DFT results

DD-PBE0 on HSE06 geometries run on wurtzite ZnO (P63mc), Pt on Zn's site, charge -1, spin 1/2, about Cs symmetry, nucleus: O with 4 Zn at 1.94 to 1.99 Å, 3.18 Å from the atom with the most spin finished: isotropic hyperfine parameter a for ¹⁷O = -14.6 MHz, ¹⁷O anisotropic hfi parameter (A∥ − a)/2 = -1.92 MHz, ¹⁷O quadrupole coupling constant = 0.62 MHz, atomic spin population (Voronoi partitioning) = 0.014 electrons
PBEsol on HSE06 geometries run on β-Ga2O3 (No. 12), Mg_{Ga}–Al_{Ga} complex, charge 0, spin 1/2, on the Ga site with 6 O at a mean 2.00 Å and the Ga site with 6 O at a mean 2.00 Å, about C1 symmetry, nucleus: O with 2 Ga at 1.81 to 1.82 Å and 1 Mg at 1.97 Å, 2.88 Å from the atom with the most spin finished: isotropic hyperfine parameter a for ¹⁷O = -5.50 MHz, ¹⁷O anisotropic hfi parameter (A∥ − a)/2 = -13.0 MHz, ¹⁷O quadrupole coupling constant = 4.28 MHz, atomic spin population (Voronoi partitioning) = 0.084 electrons